Calculated properties

fluorinated rutile SnO2(110), with 9.3 F per nm², reaction Sn(hfac)3* + F* → Sn vacancy + SnF(hfac)3(g) at a top Sn atom (originally bonded to 5 O and 1 F), 1.29 nm² cell by ωB97M-V//r2SCAN+rVV10 (remark: not checked against measurements; a state may be metastable; crowded by its periodic images; sensitive to the slab's thickness) -> desorption energy of the etch product 3.49 eV
OH-terminated α-Al2O3(0001) with 15.3 bridging OH nm⁻², band of the C-C stretch of CH bonded to two C and Hf (mixed with the C-C stretch of CH bonded to two C; bend of CH bonded to two C and Hf; the 3rd highest in wavenumber of 4 such; one mode per cell) at the reacting site after the step O-H* + Hf(MeCp)2Me(OMe) → O-Hf(MeCp)2(OMe)* + CH4, 1.4 nm² supercell by GGA-PBEsol (remark: such values missed their lab check in r2SCAN+rVV10; the product may have lower forms) -> harmonic wavenumber 1337 cm-1
vacancy-compensated Y-doped ZrO2 (monoclinic, P21/c) with 6.25% Y on cation sites and 1.56% vacancies on O sites, lattice-matched to the polar phase's (001) plane under -1% biaxial strain, own minimum-energy orientation, cation disorder from a single Zr30Y2O63 SQS by r2SCAN+rVV10 (remark: not checked against measurements) -> energy relative to the polar Pca21 film -13.3 meV per formula unit
amorphous oxide of Ga and Zn in the atomic ratio 2:1, O atom (neighbours Ga at 1.89 Å (which has 4 O), Ga at 1.90 Å (3 O), Ga at 2.05 Å (6 O), Ga at 2.34 Å (5 O); 3.51 Å from the defect) at an O vacancy holding one H (charge 0; as H on metal; the missing O was bonded to 3 Ga; nearest metals Ga at 1.6 Å, Ga at 2.1 Å, Ga at 2.1 Å, Zn at 3.4 Å and Ga at 3.5 Å) by HSE06 on r2SCAN geometries (remark: a learned potential made the glass; this form is never the stable one in HSE06) -> net s spin on the atom (in its PAW sphere) 0.005 electrons, net p spin on the atom (in its PAW sphere) 0.040 electrons
orthorhombic hafnium oxide [Pca2_1], C–C defect pair (C(O)–C(O)), most favourable atomic arrangement for each defect charge by r²SCAN (remark: not checked against measurements) -> relaxation volume (charge +2, Fermi level at the valence band top) 8.5 Å³, relaxation volume (charge +2, Fermi level at the conduction band bottom) 12.0 Å³, slope of the formation energy with tensile biaxial strain in the (001) plane (charge +2, Fermi level at the valence band top) -322 meV/%, slope of the formation energy with tensile strain under uniaxial stress along [100] (charge +2, Fermi level at the valence band top) -131 meV/%
Sr-doped m-ZrO2 (P21/c, 6.25% cation substitution, charge-compensating vacancies at 3.12% of O sites, dopants sequentially filling neighboring cation planes normal to the polar-phase b axis), Zr30Sr2O62 supercell, zero stress by GGA-PBEsol (remark: not checked against measurements) -> shortest edge of the pseudocubic cell 5.135 Å, middle edge of the pseudocubic cell 5.240 Å, longest edge of the pseudocubic cell 5.312 Å
c-silicon, N on a lattice site, charge 0, spin 1/2, about C3v symmetry, nucleus: Si with 4 Si at 2.35 Å, 3.73 Å from the atom with the most spin, mean of 3 alike by HSE (remark: the isotropic part lacks core polarization) -> isotropic ²⁹Si hyperfine coupling a -32.8 MHz, axial ²⁹Si hyperfine coupling b (A∥ = a + 2b) -3.92 MHz
ZnTe [F-43m], Ni on Zn's site by r2SCAN+rVV10 with HSE06 band edges (remark: this method missed its lab check) -> highest stable charge 0.00 e